DFT-PBEsol predicts that Na2InGaSe4 (I-4) has a harmonic mean of the directional hole effective masses of 0.465 m_e, an arithmetic mean of the Voigt and Reuss shear moduli of 7.57 GPa, a VRH Young's modulus of 20.72 GPa, a c11 of 55.40 GPa and a c12 of 24.71 GPa.
DFT-PBEsol gives Li2SrNb2O7 (I4/mmm) a harmonic mean of the directional hole effective masses of 1.578 m_e.
DFT-PBEsol predicts that ordered Cs1.5Rb0.5Se (Fmmm) has a harmonic mean of the directional hole effective masses of 1.855 m_e and a total-energy difference E − E(ordered P-4m2) of -0.773 meV per atom.
r²SCAN+D3(BJ) gives C8H2Cl4O4 (C2/m) (at p = 4.5 GPa) a harmonic mean of the directional hole effective masses of 2.377 m_e.
SG4 predicts that BaSr3Ti4O12 (Amm2) (remark: doubtful) has a harmonic mean of the directional hole effective masses of 1.166 m_e.
DFT-PBEsol gives AgCd2GaS4 (Pmn21) (-3.6% uniaxial strain along [001]) a harmonic mean of the directional hole effective masses of 0.392 m_e, a total energy per atom referenced to zero strain of 7.194 meV per atom and a uniaxial stress (+ tensile, − compressive) of -2.603 GPa.
DFT-r2SCAN predicts that ordered In0.8Ga0.2As (I-4) (remark: doubtful: the gap is so narrow that the bands may be inverted) has a harmonic mean of the directional hole effective masses of 0.040 m_e.
DFT-r2SCAN predicts that SnHgZn2S4 (I-42m) (-3% biaxial strain in the (001) plane) has a harmonic mean of the directional hole effective masses of 1.321 m_e, a total energy per atom referenced to zero strain of 7.206 meV per atom and a mean in-plane stress (negative in compression) of -1.665 GPa.
DFT-r2SCAN gives hexagonal perovskite BaNiO3 a harmonic mean of the directional hole effective masses of 2.072 m_e.
rVV10 gives C6H12N2S4 (P-1) (at p = 2 GPa) (remark: doubtful: the gap is so narrow that the bands may be inverted) a harmonic mean of the directional hole effective masses of 1.646 m_e.
HSE06+D3(BJ) predicts that α-N (Pa-3) (under uniaxial strain of -3.6% in the [110] direction) (remark: doubtful) has a harmonic mean of the directional hole effective masses of 7.485 m_e.
DFT-r2SCAN gives Sr2NCl (R-3m) (remark: doubtful) a harmonic mean of the directional hole effective masses of 2.717 m_e.
DFT-r2SCAN gives CaAgTeF (P4/nmm) (+1% uniaxial strain along [001]) (remark: doubtful) a harmonic mean of the directional hole effective masses of 0.495 m_e.
LAK predicts that H4SnNCl3 (R3) has a harmonic mean of the directional hole effective masses of 0.489 m_e.
DFT-r2SCAN predicts that Sn4Hg2S3Te3 (Pm) has a harmonic mean of the directional hole effective masses of 0.390 m_e.
BLYP predicts that SrPbO3 (Imma) (remark: doubtful) has a harmonic mean of the directional hole effective masses of 0.807 m_e.
rev-vdW-DF2 predicts that SO3 (P21/c) has a harmonic mean of the directional hole effective masses of 3.536 m_e and a median optical transition energy of 10.13 eV.
DFT-r2SCAN gives La3YSc2O9 (P3m1) (remark: doubtful) a harmonic mean of the directional hole effective masses of 6.476 m_e.
DFT-PBEsol gives Cu2Bi2HfO4SeS (Cmcm) (remark: doubtful) a harmonic mean of the directional hole effective masses of 0.677 m_e.
DFT-PBEsol predicts that RbKSc2S4 (P-6m2) has a harmonic mean of the directional hole effective masses of 0.556 m_e.
DFT-r2SCAN predicts that Au4Ga4TeSe7 (Pm) has a harmonic mean of the directional hole effective masses of 0.452 m_e.
DFT-r2SCAN predicts that Rb2LiAlH6 (Fm-3m) has a harmonic mean of the directional hole effective masses of 0.723 m_e, an arithmetic mean of the Voigt and Reuss shear moduli of 19.47 GPa, a VRH Young's modulus of 48.08 GPa, a Poisson's ratio (Hill) of 0.234 and a longitudinal sound speed in the polycrystalline material of 4.589 km s⁻¹.
optPBE-vdW predicts that LaCO (C2/m) (remark: doubtful) has a harmonic mean of the directional hole effective masses of 2.144 m_e.
DFT-PBEsol gives ordered Ta1.5Nb0.5O3 (P-1) (under uniaxial strain of +2.4% in the [100] direction) a harmonic mean of the directional hole effective masses of 2.655 m_e, a total energy per atom referenced to zero strain of 5.502 meV per atom and a uniaxial stress (+ tensile, − compressive) of 5.573 GPa.
r²SCAN+rVV10 gives Ge4Sb2S7 (R-3m) (under uniaxial strain of -3% in the [1-100] direction) (remark: doubtful: the gap is so narrow that the bands may be inverted) a harmonic mean of the directional hole effective masses of 0.210 m_e.
rVV10 gives C2As2F12N2Te4 (P21/c) (at p = 4 GPa) (remark: doubtful) a harmonic mean of the directional hole effective masses of 1.619 m_e.
SOGGA11 predicts that HMnOI (Cmc21) has a harmonic mean of the directional hole effective masses of 0.616 m_e and a maximum spin magnetic moment on a single atom of 4.523 μ_B.
HLE17 gives BeGa2Te4 (I-4) ((001) biaxial strain, ε = +1%) a harmonic mean of the directional hole effective masses of 0.329 m_e.
rev-vdW-DF2 gives C2I4O2Pt2 (C2/c) (remark: doubtful) a harmonic mean of the directional hole effective masses of 1.925 m_e.
rVV10 predicts that Kr (Fm-3m) (remark: doubtful) has a harmonic mean of the directional hole effective masses of 1.606 m_e.
DFT-PBEsol gives HfTiMo2O10 (P-1) (+1.6% uniaxial strain along [001]) (remark: doubtful) a harmonic mean of the directional hole effective masses of 0.657 m_e.
r²SCAN+rVV10 predicts that CS14 (R-3m) (at p = 1 GPa) has a harmonic mean of the directional hole effective masses of 2.403 m_e.